{"formula": "ordered Ba₀.₅Ca₀.₅PtGa", "sg": "P3̄m1", "case": "magnesium replacing calcium (Mg_{Ca}), 1/4 substitution", "xc": "r2SCAN+rVV10", "electronic DOS in a window of about ±0.4 eV centered on the Fermi energy [states/eV per atom]": 0.539}
{"formula": "PuGe3", "sg": "Pm-3m", "xc": "HSE", "remark": "not the ground state; doubtful: the cells may be in different spin or electronic states, so their differences needn't come from the stated change", "electronic DOS in a window of about ±0.4 eV centered on the Fermi energy [states/eV per atom]": 0.569, "spin polarisation near the Fermi level [%]": 26.68, "highest spin magnetic moment among all atomic sites [Bohr magnetons]": 4.829}
{"formula": "Zr3In", "sg": "I4/mmm", "case": "neutral Zr vacancy (site 1 of 2), 36-atom cell", "xc": "GGA-PBEsol", "electronic DOS in a window of about ±0.4 eV centered on the Fermi energy [states/eV per atom]": 0.973}
{"formula": "MnFePt₂Ni₁₂", "sg": "P4/mmm", "case": "neutral nickel vacancy (V_{Ni}) (next to 2 Fe, 8 Ni and 2 Pt), cell size N_atoms = 32", "xc": "SOGGA11", "electronic DOS in a window of about ±0.4 eV centered on the Fermi energy [states/eV per atom]": 1.454, "total spin magnetic moment of the cell [Bohr magnetons]": 25.82, "highest spin magnetic moment among all atomic sites [Bohr magnetons]": 3.024}
{"formula": "SnCuCr₄Se₈", "sg": "I4̄m2", "case": "tellurium replacing selenium (Te_{Se}) (next to 3 Cr and 1 Cu), 1/16 substitution", "xc": "GGA-PBEsol", "electronic DOS in a window of about ±0.4 eV centered on the Fermi energy [states/eV per atom]": 0.255, "spin polarisation near the Fermi level [%]": 38.05, "total spin magnetic moment of the cell [Bohr magnetons]": 22.73, "highest spin magnetic moment among all atomic sites [Bohr magnetons]": 2.852}
{"formula": "ordered W₁.₅Mo₀.₅CuAl₅", "sg": "P4/mmm", "case": "zinc replacing aluminum (Zn_{Al}) (next to 6 Al, 2 Cu, 1 Mo and 3 W), 1/20 substitution", "xc": "r2SCAN+SOC", "electronic DOS in a window of about ±0.4 eV centered on the Fermi energy [states/eV per atom]": 0.167}
{"formula": "LaScPt₂Ge₂", "sg": "C2/m", "xc": "SOGGA11", "electronic DOS in a window of about ±0.4 eV centered on the Fermi energy [states/eV per atom]": 0.405}
{"formula": "NiAg2Cu4", "sg": "I4mm", "case": "neutral Cu-on-Ni antisite, 35-atom cell", "xc": "GGA-PBEsol", "electronic DOS in a window of about ±0.4 eV centered on the Fermi energy [states/eV per atom]": 0.396}
{"formula": "Ca₂MnGaO₅", "sg": "Cm", "case": "phosphorus replacing oxygen (P_{O}) (next to 1 Ga), 1/20 substitution", "xc": "HSE", "electronic DOS in a window of about ±0.4 eV centered on the Fermi energy [states/eV per atom]": 0.033, "spin polarisation near the Fermi level [%]": 99.19, "total spin magnetic moment of the cell [Bohr magnetons]": 15, "highest spin magnetic moment among all atomic sites [Bohr magnetons]": 3.528}
{"formula": "VMoPt₁₄", "sg": "P4/mmm", "xc": "TASK", "electronic DOS in a window of about ±0.4 eV centered on the Fermi energy [states/eV per atom]": 0.944, "spin polarisation near the Fermi level [%]": 18.00, "highest spin magnetic moment among all atomic sites [Bohr magnetons]": 1.869}
{"formula": "L12 Ni₃Sn", "case": "lutetium replacing tin (Lu_{Sn}), 1/8 substitution", "xc": "HSE", "electronic DOS in a window of about ±0.4 eV centered on the Fermi energy [states/eV per atom]": 0.491}
{"formula": "HfZr₄NbN₆", "sg": "P3m1", "case": "oxygen replacing nitrogen (O_{N}) (site 5 of 6), 1/18 substitution", "xc": "r²SCAN", "electronic DOS in a window of about ±0.4 eV centered on the Fermi energy [states/eV per atom]": 0.333}
{"formula": "La₆SbBiAs₄", "sg": "C2", "xc": "vdW-DF2", "electronic DOS in a window of about ±0.4 eV centered on the Fermi energy [states/eV per atom]": 0.185}
{"formula": "ZrNi₄Ag", "sg": "F4̄3m", "case": "neutral silver vacancy (V_{Ag}), cell size N_atoms = 24", "xc": "HSE12", "electronic DOS in a window of about ±0.4 eV centered on the Fermi energy [states/eV per atom]": 0.426}
{"formula": "Rh₁₀GeAs₄", "sg": "C2/m", "xc": "GGA-PBEsol", "electronic DOS in a window of about ±0.4 eV centered on the Fermi energy [states/eV per atom]": 0.451}
{"formula": "Ca₃Rh₈In", "sg": "R3m", "case": "platinum replacing rhodium (Pt_{Rh}) (site 2 of 4), 1/32 substitution", "xc": "BEEF-vdW", "electronic DOS in a window of about ±0.4 eV centered on the Fermi energy [states/eV per atom]": 0.998}
{"formula": "YScSb2", "sg": "R-3m", "case": "Hf substituting for Y, 1 in 7", "xc": "r²SCAN", "electronic DOS in a window of about ±0.4 eV centered on the Fermi energy [states/eV per atom]": 0.180}
{"formula": "Sr₂Au₆AgZn", "sg": "C2/m", "case": "neutral gold vacancy (V_{Au}) (site 2 of 2), cell size N_atoms = 30", "xc": "GGA-PBEsol", "electronic DOS in a window of about ±0.4 eV centered on the Fermi energy [states/eV per atom]": 0.370}
{"formula": "PtCu", "sg": "Pmc2₁", "case": "gold replacing platinum (Au_{Pt}) (next to 9 Cu and 3 Pt), 1/12 substitution", "xc": "GGA-PBEsol", "electronic DOS in a window of about ±0.4 eV centered on the Fermi energy [states/eV per atom]": 0.682}
{"formula": "HfPd₆Al", "sg": "P4/mmm", "xc": "HSE", "electronic DOS in a window of about ±0.4 eV centered on the Fermi energy [states/eV per atom]": 0.242}
{"formula": "HfCu₂", "sg": "I4/mmm", "case": "niobium replacing hafnium (Nb_{Hf}), 1/9 substitution", "xc": "DFT-LDA", "electronic DOS in a window of about ±0.4 eV centered on the Fermi energy [states/eV per atom]": 0.473}
{"formula": "LaPu₂B₆C₃", "sg": "R3̄m", "xc": "SOGGA", "remark": "not the ground state", "electronic DOS in a window of about ±0.4 eV centered on the Fermi energy [states/eV per atom]": 0.940, "spin polarisation near the Fermi level [%]": 70.33, "highest spin magnetic moment among all atomic sites [Bohr magnetons]": 4.577, "energy relative to the composition-weighted average of PuB₂C and LaB₂C in their R3̄m forms [meV atom⁻¹]": -4.268}
{"formula": "VMo2TaS8", "sg": "Pmm2", "case": "Bi substituting for Mo (site 2 of 2), 1 in 4", "xc": "DFT-LDA", "electronic DOS in a window of about ±0.4 eV centered on the Fermi energy [states/eV per atom]": 0.462}
{"formula": "Sc₃Ni₄Ge₄", "sg": "Immm", "xc": "mBEEF", "electronic DOS in a window of about ±0.4 eV centered on the Fermi energy [states/eV per atom]": 0.515}